First-principles data

| formula | case | method | activation barrier relative to the adsorbed reactant [eV] |
|---|---|---|---|
| CH₃CH(CH₃)OH* → CH₃CH(CH₃)O* + H* on EtCp-precovered Ir(111) (1.9 EtCp/nm²) | 1.61 nm² cell | RPBE//rev-vdW-DF2 | 0.88 |